{"formula": "Mg6PtIn", "sg": "#166", "xc": "r²SCAN", "Re(ε) at 633 nm": -22, "optical dielectric constant (imaginary part, 633 nm)": 26}
{"formula": "La3Pd2Ag9", "sg": "#71", "xc": "r²SCAN", "Re(ε) at 633 nm": -5.5, "optical dielectric constant (imaginary part, 633 nm)": 11}
{"formula": "Ag5As", "sg": "#38", "xc": "r²SCAN", "Re(ε) at 633 nm": -16, "optical dielectric constant (imaginary part, 633 nm)": 20}
{"formula": "Pd3Pb", "sg": "Pm-3m", "xc": "r²SCAN", "Re(ε) at 633 nm": -16, "optical dielectric constant (imaginary part, 633 nm)": 36}
{"formula": "Zr2PdGe2", "sg": "#127", "xc": "r²SCAN", "Re(ε) at 633 nm": 5.4, "optical dielectric constant (imaginary part, 633 nm)": 17}
{"formula": "EuGdSe2", "sg": "R-3m", "xc": "r2SCAN+rVV10", "Re(ε) at 633 nm": -1.1, "optical dielectric constant (imaginary part, 633 nm)": 3.9}
{"formula": "LaSi5", "sg": "#12", "xc": "r²SCAN", "Re(ε) at 633 nm": 9.7, "optical dielectric constant (imaginary part, 633 nm)": 20}
{"formula": "ScPt2Al2", "sg": "P21/m", "xc": "r²SCAN", "Re(ε) at 633 nm": 0.67, "optical dielectric constant (imaginary part, 633 nm)": 20}
{"formula": "LaAuBi", "sg": "P63/mmc", "xc": "r2SCAN+rVV10", "Re(ε) at 633 nm": 8.1, "optical dielectric constant (imaginary part, 633 nm)": 25}
{"formula": "Ba3Ag2In4", "sg": "#12", "xc": "r²SCAN", "Re(ε) at 633 nm": -5.9, "optical dielectric constant (imaginary part, 633 nm)": 18}
{"formula": "Y2Ga3Si", "sg": "#25", "xc": "r²SCAN", "Re(ε) at 633 nm": 4.4, "optical dielectric constant (imaginary part, 633 nm)": 34}
{"formula": "ZnIn2Ga", "sg": "#123", "xc": "r²SCAN", "Re(ε) at 633 nm": -48, "optical dielectric constant (imaginary part, 633 nm)": 15}
{"formula": "Cr2Co3Zn", "sg": "#123", "xc": "r²SCAN", "Re(ε) at 633 nm": 11, "optical dielectric constant (imaginary part, 633 nm)": 36}
{"formula": "Sr2GaTcO6", "sg": "Fm-3m", "xc": "r²SCAN", "Re(ε) at 633 nm": 4.5, "optical dielectric constant (imaginary part, 633 nm)": 0.08}
{"formula": "MoCoB", "sg": "#62", "xc": "r²SCAN", "Re(ε) at 633 nm": 0.28, "optical dielectric constant (imaginary part, 633 nm)": 36}
{"formula": "LaMg11Ag", "sg": "#12", "xc": "r²SCAN", "Re(ε) at 633 nm": -21, "optical dielectric constant (imaginary part, 633 nm)": 18}